Compound; Symmetry; System; Method; Electron affinity [eV]
(010) WY2O6 surface; P212121; top layer Y, then O, from the bulk band edges; r²SCAN; 3.29
(10-10) MoN2 surface; P-6m2; top layer Mo, then 2 N, from the bulk band edges; HSE06; 3.49
(010) MgTe2O5 surface; Pbcn; top layer MgO3, then 2 Te, from the bulk band edges; r²SCAN; 3.35
AgAlTeS; I212121; (110) surface, ending in S over AgAl, from the bulk band edges; HSE06; 4.08
(130) W2InLiO8 surface; C2/c; top layer O (out of LiO), then half a plane of O, half a plane of In2W2O2, O, half a plane of O, O, O, Li (out of LiO) and WO, from the bulk band edges; HSE06; 4.76
(100) La2S3O12 surface; C2/c; top layer half a plane of O, then S, from the bulk band edges; HSE06; 2.85
(110) MgBaF4 surface; Cmcm; top layer F, then Ba, from the bulk band edges; HSE06; -0.97
(11-20) Ge8Te7Se surface; R3m; top layer Ge, then Ge2Te4, from the bulk band edges; r²SCAN+rVV10; 4.24
(001) Ca2BaGe3O9 surface; P-1; top layer O, then 2 O, from the bulk band edges; r²SCAN; 1.97
MgZnSi2As4; I-4; (101) surface, ending in half a plane of As over Zn, from the bulk band edges; HSE06; 3.31
(210) cubic ZrBaO3 surface; Pm-3m; top layer BaO, then ZrO2, from the bulk band edges; HSE06; 0.48
(021) C6H4AgN5 surface; P-1; top layer 2 H (out of AgCNH2), then C2N (out of C3N2H), half a plane of N, half a plane of C, half a plane of N, CNH (out of C3N2H), AgCN (out of AgCNH2) and H, from the bulk band edges; r²SCAN+rVV10; 2.56